Simulation summary

[GW (G0W0 from r²SCAN)] La2 O7 Sc1 Ta1 (Imma): calculated band gap Eg = 5.56 eV
[r²SCAN+rVV10] Fr1 Li3 Po2 (C2/m): calculated band gap Eg = 2.03 eV